Computed values

crystal & case & method & remark & segregation energy from a substitutional site in bulk CuAl2 (negative if bound) [eV] \\
\hline
Cu replacing Al at the metastable configuration of the θ-CuAl$_{2}$ Σ5 (310)[001] symmetric tilt GB & substituting for Al 1.3 Å from the boundary plane, one antisite atom per 0.91 nm² & DFT (r2SCAN) & not checked against measurements & -0.48 \\
Cl substituting for Cu at the coincidence interface of Al-terminated θ-CuAl2(001) with O-terminated α-quartz SiO2(0001) & substituting for Cu 0.8 Å from the interface plane, one solute atom per 1.08 nm², matched at 3:5 surface cells, rotated by 15°, SiO2 strained by 3.5% and -0.4% & DFT (r2SCAN) & not checked against measurements; an idealized interface, with no sites tried inside the SiO2; the partner has distorted; a lower structure may exist; the solute relaxes over 1 Å off that site & -2.82 \\
S substituting for Cu at the metastable form of the coincidence interface of Al-terminated θ-CuAl2(001) with Ta-terminated WC-type TaN(0001) & substituting for Cu 2.1 Å from the interface plane, one solute atom per 1.08 nm², matched at 3:15 surface cells, rotated by 15°, TaN strained by 0.1% and -3.7% & DFT (r2SCAN) & not checked against measurements; an idealized interface, with no sites tried inside the TaN; the clean interface may be only metastable & -1.19 \\
Cl substituting for Al at the coincidence interface of Al-terminated θ-CuAl2(001) with Ti(0001) & substituting on the most compressed Al site, one solute atom per 1.08 nm², matched at 3:15 surface cells, rotated by 15°, Ti strained by 0.1% and -3.6% & DFT (r2SCAN) & not checked against measurements; an idealized interface, with no sites tried inside the Ti; the partner has distorted; the host has moments that may be an artifact; the interface was relaxed in a higher electronic state & -0.46 \\